isolated Sb⁰–Ba⁰ atom pair, lowest-energy spin-unrestricted solution found
functional: scalar-relativistic r2SCAN
expectation value of S² (1.4 Å apart): 0.75
expectation value of S² (1.5 Å apart): 0.75
expectation value of S² (1.6 Å apart): 0.75
expectation value of S² (1.8 Å apart): 0.75
expectation value of S² (2 Å apart): 0.75
expectation value of S² (2.2 Å apart): 0.76